Calculated properties

La3AlO [Pm-3m] (on the lattice of La3SnO) was studied in hybrid DFT (HSE06), where its calculated energy band gap equals 0.0 eV. Within hybrid DFT (HSE06), tetragonal NbRb2SeBrCl4 [#107] is found to have a calculated energy band gap of 2.6 eV. Cd3Zn2SeTe4 [R3m] was studied in HISS, where its calculated energy band gap equals 1.7 eV. Within vdW-DF3-opt2, tetragonal TiScSi [#129] is found to have a calculated energy band gap of 0.0 eV. Within DFT-PBEsol, monoclinic PtPdSr2Sb2 [#7] is found to have a calculated energy band gap of 0.0 eV. Within TASK, rhombohedral ordered SnZnS0.5Se1.5 [#160] is found to have a calculated energy band gap of 0.8 eV. Within r²SCAN+D3(BJ)-ATM, tetragonal In2CuAgTe4 [#121] is found to have a calculated energy band gap of 0.3 eV. Within hybrid DFT (HSE06), hexagonal Cu6PdGe [#187] is found to have a calculated energy band gap of 0.0 eV. HgNO2 [P21/c] (at 6 GPa) was studied in r²SCAN+D4, where its calculated energy band gap equals 1.7 eV. Within r²SCAN0, orthorhombic ordered Cd0.2Hg0.8Se [#44] is found to have a calculated energy band gap of 0.8 eV. Within DD-RSH-CAM, trigonal ordered Ga0.625In0.375N [#156] is found to have a calculated energy band gap of 1.6 eV. GaBiSe4 [Cmmm] was studied in DFT (LDA), where its calculated energy band gap equals 0.0 eV. Within hybrid DFT (HSE06), monoclinic Ag2LuYSr2Se6 [#8] is found to have a calculated energy band gap of 1.6 eV. LiRhS2 [R-3m] was studied in mTASK, where its calculated energy band gap equals 1.5 eV. Within r²SCAN+D3(BJ)-ATM, C49-TiSi2 (under uniaxial strain of +3% in the [001] direction) is found to have a calculated energy band gap of 0.0 eV. Experimentally, unstrained TiSi2 (C49, Cmcm) has a band gap of 0 eV (metallic, no gap). Within M06-SX, tetragonal ordered Sc0.5In0.25Ga0.25N [#99] is found to have a calculated energy band gap of 1.7 eV.